Calculated properties

r2SCAN+rVV10 gives one Ne atom in a-Nb2O5 (solute at rest in its lowest-energy site in one amorphous cell, centred 2.61 Å from the nearest atom of the solute-free host, minimum solute–host separation r(Ne–O) = 2.67 Å) (remark: a learned potential made the glass) a net Bader charge of the neon atom of -0.03 e, a displacement of the most displaced atom of the amorphous host of 0.07 Å and a strain energy of the glass network of 0.02 eV.

r2SCAN+rVV10 gives cluster of 4 Cu atoms on Ta(110) (most stable horizontal arrangement) a minimum Cu–Cu distance within the cluster of 2.65 Å, a minimum distance to surface Ta atoms of 2.56 Å, a net Bader charge of the cluster of -1.70 e, a net Hirshfeld spin moment of the cluster of 0.0 μB and an adhesion energy of the cluster to the support, without cluster relaxation energy (positive = attractive) of 12.61 eV.

PBEsol ΔSCF on r2SCAN+rVV10 geometries predicts that a Cl atom (in Cl2Si; bonded to Si, and to Ir of the surface) of reacted SiHCl3 (split into Cl2Si (on Ir), H (on Ir) and Cl (on Ir)) on clean (111) surface of iridium (at a coverage of 0.98/nm²) (remark: its lab check passed, but had no case like this; other products may be lower) has a Cl 2p3/2 core-level binding energy relative to E_F (calibrated against one experimental peak) of 198.89 eV.

PBE0-D3(BJ) predicts that gaseous Ti(NMe2)3(O2CH) has a shortest Ti-N bond length (center to ligand) of 1.869 Å, an upper end of the range of central Ti to ligand N distances of 1.893 Å, a shortest Ti-O bond length (center to ligand) of 2.135 Å, an upper end of the range of central Ti to ligand O distances of 2.232 Å, an intrinsic atomic orbital charge on the central Ti of 1.35 e and a q_Bader(Ti), central atom of 2.14 e.

ωB97M-V//ωB97X-D3(BJ) gives the reaction InCl2I(g) + e⁻ → InClI(g) + Cl⁻(g) (remark: not checked against measurements) a thermochemical reaction threshold ΔE(0 K) of 0.07 eV.

scalar-relativistic r2SCAN predicts that the phosphorus–indium neutral-atom pair in isolation (lowest-lying electronic state obtained) has a HOMO energy at 0.25 Å of -7.60 eV, a HOMO energy at 0.3 Å of -7.47 eV, a HOMO energy at 0.35 Å of -5.07 eV, a HOMO energy at 0.4 Å of -1.83 eV, a HOMO energy at 0.45 Å of -1.43 eV and a HOMO energy at 0.5 Å of -1.78 eV.

r2SCAN predicts that H interstitial in amorphous Ga-Zn-O (Ga:Zn = 1:1) (sample mean) (remark: a learned potential made the glass; the activation energy is too high, to judge by measurements) has a minimax barrier for long-range diffusion starting at the lowest-energy site, charge state +1 of 1.24 eV.

harmonic transition-state theory on rev-vdW-DF2 predicts that the reaction CH3CH* → CH2CH* + H* on Al-terminated Al3Ti(110) (remark: this method missed its lab check on barriers) has a log₁₀ of the forward rate constant k_f (s⁻¹) at 200 °C of 2.3, a log₁₀ of the forward rate constant k_f (s⁻¹) at 300 °C of 4.1, a log₁₀ of the forward rate constant k_f (s⁻¹) at 400 °C of 5.3 and a log10(k_rev/s⁻¹) at 300 °C, per site at unit coverages of 7.2.